Simulation summary

Q: What does r²SCAN+rVV10 give for InBaGeF [P4/nmm]?
A: The reflectance dip wavelength is 470 nm and the dip reflectivity R$_{dip}$ is 43 %.